Simulation summary

Within DFT-HSE06, an Ag_i center in zinc-blende ZnS [No. 216] is found to have a nearest-neighbour Ag–S distance, charge state +1 of 2.44 Å and a nearest-neighbour Ag–S distance, charge state -1 of 2.35 Å.
A Cl atom (bonded to Ta; Cl-Ta 2.35 Å; one of 4 alike) of intact adsorbed TaCl5 on α-cristobalite SiO2(101) with 4.9 single silanols per nm² (coverage 0.61 per nm²) was studied in r2SCAN ΔSCF on r2SCAN+rVV10 geometries (remark: not checked against measurements), where its E_B(Cl 2p3/2) minus mean E_B of the 5 Cl bonded to Ta in gaseous TaCl5 equals -1.22 eV, its Cl 2p3/2 CLS, initial-state component, relative to Cl bonded to Ta in TaCl5(g), 5-atom mean equals -0.58 eV and its core-hole screening (final-state) term of the Cl 2p3/2 shift relative to Cl bonded to Ta in gaseous TaCl5, a 5-atom average equals -0.64 eV.
Within transition-state theory on PBEsol, a single Co adatom at a close-packed step of V(110) (remark: the same calculation in r2SCAN+rVV10 missed its lab check on barriers; the adatom is metastable, as it's lower once it enters or rearranges the surface; functionals disagree on its spin) is found to have a hop-over (roll-over) step-descent rate per path at 25 °C of 8.2e-12 s⁻¹, a hop-over (roll-over) step-descent rate per path at 100 °C of 4.4e-07 s⁻¹, a hop-over (roll-over) step-descent rate per path at 250 °C of 0.11 s⁻¹ and a hop-over (roll-over) step-descent rate per path at 400 °C of 110 s⁻¹.
Decohesion between adjacent (11-20) planes in hexagonal Mg [No. 194] (cut between atomic planes 1.59 Å apart) was studied in DFT-r2SCAN, where its unrelaxed E_sep (opening δ = 1.4 Å) equals 0.951 J m⁻², its unrelaxed E_sep (opening δ = 1.9 Å) equals 1.231 J m⁻², its unrelaxed E_sep (opening δ = 2.6 Å) equals 1.468 J m⁻², its unrelaxed E_sep (opening δ = 3.6 Å) equals 1.618 J m⁻² and its energy per unit area to pull the two halves far apart without relaxation equals 1.697 J m⁻².
An F atom (bonded to 2 Zn of the surface) of reacted NF3 (split into FN (on O) and 2 × F (on Zn)) on clean wurtzite ZnO(10-10) (coverage 0.75 per nm²) was studied in r2SCAN ΔSCF on r2SCAN+rVV10 geometries (remark: not checked against measurements; other products may be lower), where its F 1s BE shift (reference: F attached to N in NF3 vapor) equals -5.84 eV, its initial-state contribution to the F 1s core-level shift relative to F bonded to N in gas-phase NF3 equals -3.81 eV and its final-state component ΔE_final of the F 1s shift from F bonded to N in NF3 gas equals -2.03 eV.
Within r2SCAN+rVV10, a C atom (in C11H19O2Ti; bonded to 3 H and C; 4.4 Å above the adsorbate-free surface's top heavy atom; one of 3 alike) of the adsorbed product of the step O-Ti(C5Me5)(OMe)2* + H2O → O-Ti(C5Me5)(OH)(OMe)* + MeOH (earlier: Ti(C5Me5)(OMe)3 binds at O-H and loses OMe as MeOH) on hydroxylated anatase TiO2(001) at a terminal OH coverage of 4.7 nm⁻² (coverage 0.78 per nm²) (remark: the real surface's full reconstruction is left out; the product may have lower forms) is found to have a d_C-H of 1.09 Å and a C–C bond length of 1.49 Å.
Within BEEF-vdW on rev-vdW-DF2 geometries, an ordered monolayer of the thiol C6HF5S (R-SH → RS* + ½ H2, R = pentafluorophenyl) on bare Ag(111) (3.97 molecules per nm², 2 per cell) (remark: not checked against measurements; without the metal adatoms that real thiolates bind) is found to have a reaction energy per molecule relative to the uncoated surface and gas-phase molecules (negative = favorable) of -0.60 eV.
Within rev-vdW-DF2, the dissociation of adsorbed CH3CH(CH3)OH into adsorbed CH3CH(CH3)O and H on Mo(110) at an EtCp precoverage of 2.3 nm⁻² (1.75 nm² cell) (remark: this method missed its lab check on clean surfaces' barriers; any barrier to entering the layer is left out) is found to have a transition-state energy relative to the gas-phase reactant of -0.35 eV.
Within RPBE//r2SCAN+rVV10, the etch reaction 1/2 La2O3(s) + 3 HCl(g) + 2 CO(g) → LaCl3(CO)2(g) + 1.5 H2O(g) of La2O3 (bulk) [P-3m1] (remark: only r2SCAN+rVV10 has a lab check's verdict; the last uptake includes an O atom's return to its site) is found to have an overall energy of reaction per atom etched of -1.17 eV.
An ordered monolayer of the phosphonic acid C11H23O3P (R-PO(OH)2 → RPO3H* + ½ H2, R = undec-10-enyl) on bare Ta(110) (4.35 molecules per nm², 1 per cell) was studied in rev-vdW-DF2 (remark: this kind of calculation missed its lab check), where its monolayer thickness d between the uppermost atoms of the uncoated substrate and of the molecules, neglecting H equals 14.1 Å.
An O atom (bonded to 3 In and 1 Zn; 3.61 Å from the defect) at an O vacancy (charge +2; the missing O was bonded to 1 In and 3 Zn; nearest metals Zn at 2.2 Å, In at 2.2 Å, Zn at 2.3 Å, Zn at 2.3 Å and In at 2.8 Å) in amorphous multicomponent oxide with In, Ga and Zn cations in a mole ratio of 5:1:3 was studied in DFT-r2SCAN (remark: not checked against measurements; a learned potential made the glass; without the cell's charged background, about 0.2 eV higher per unit of positive charge; with the core hole its sign may differ), where its O 1s binding energy shift in the initial-state approximation, relative to the O mean in the pristine film equals 0.26 eV and its O 1s binding energy shift in the initial-state approximation, relative to the same atom without the defect equals 0.18 eV.
Within harmonic transition-state theory on optB88-vdW//rev-vdW-DF2, the elementary step CH3CH* → CH3C* + H* at the Hf/N-terminated (100) surface of HfN (remark: the same calculation in rev-vdW-DF2 missed its lab check on barriers) is found to have a decadic logarithm of the forward rate coefficient in s⁻¹ at 200 °C of -1.8, a decadic logarithm of the forward rate coefficient in s⁻¹ at 300 °C of 0.7, a decadic logarithm of the forward rate coefficient in s⁻¹ at 400 °C of 2.5 and a log10 of the reverse reaction rate per site in s⁻¹ at unit coverages and 300 °C of 4.9.